1. tetragonal Ti₄Pt₄In₂BiSb (space group I4̄), uniaxial strain ε = +1.5% along [110]: r²SCAN lowest optical phonon at the zone centre (negative if imaginary) 73.61 cm⁻¹